Crystal & System & Method & Remark & ⁷¹Ga C_Q [MHz] \\
\hline
InGaZnO4 quenched into the amorphous state at 3 K ps⁻¹ & Ga atom (bonded to 4 O; 3.60 Å from the defect) at an O vacancy (charge 0; the missing O was bonded to 2 In, 1 Ga and 1 Zn; nearest metals Zn at 1.5 Å, In at 1.9 Å, Ga at 2.1 Å, In at 3.0 Å and Ga at 3.6 Å) & LAK on r²SCAN geometries & such values missed their lab check; a learned potential made the glass; includes a lasting rearrangement of the glass & 19.4 \\